With GGA-PBEsol, we obtain for CsCl-type ruthenium monosilicide (No. 221) a bulk modulus of 276 GPa. Calculations on AlAuNiZr (No. 164) with HSE yield a bulk modulus of 153 GPa.